First-principles data

With r²SCAN+U, we obtain for BaCoSiO$_4$ (P6$_3$) a volume of 15.1 Å³/atom. Calculations on LiMnCoSi (F-43m) with DFT (PBE) yield a formation energy of -0.28 eV/atom. With rev-vdW-DF2, we obtain for SnP$_2$Se$_2$S$_4$ (P1) a density of 3.62 g/cm³ and an energy above competing phases of 19 meV/atom. With PBE linear response, we obtain for Mn$_2$BiSb (P$\bar{6}$m2) (transition: Curie) a Curie-Weiss temperature by linear response of 733 K and a magnon bandwidth by linear response of 163 meV. With RPBE against the same mixture, we obtain for LiLaO2 (P21/c) (compare: mixture) an energy in RPBE above the mixture of its competing phases of 39 meV per atom. When Fe3Co (phase not stated) is measured, the saturation magnetisation is 2.504 T (298 K). With DFT (PBE), we obtain for D03-ordered Fe$_3$Co a largest atomic moment of 2.65 μB, a magnetisation of 2.35 T, a size of the spin polarisation at Fermi level of 18 % and a lead of parallel spins over the best other order of 230 meV per magnetic atom. Calculations on Tl$_5$ScO$_4$ (P2$_1$/m) with r²SCAN+rVV10 yield a formation energy of -1.46 eV/atom. Calculations on Cs$_2$LiScF$_6$ (Fm$\bar{3}$m) with HSE06 hybrid DFT yield a calculated least direct gap of 9.23 eV and a density of 4.33 g/cm³. With r2SCAN meta-GGA, we obtain for BaP2N4 (Imm2) a shear modulus of 96.9 GPa and a Young's modulus of 236 GPa. With r2SCAN meta-GGA, we obtain for KBaCu$_2$S$_4$ (Amm2) a largest atomic moment of 0.17 μB, a magnetisation of 0.00 T, a size of the spin polarisation at Fermi level of 0.0 % and a lead of parallel spins over the best other order of -1 meV per magnetic atom. With r²SCAN+U, we obtain for Mg$_4$VO$_5$ (I4/m) a shear modulus of 129 GPa and a Young's modulus of 309 GPa. With r2SCAN meta-GGA, we obtain for MgSn$_2$F$_6$ (C2/c) a formation energy of -2.85 eV/atom.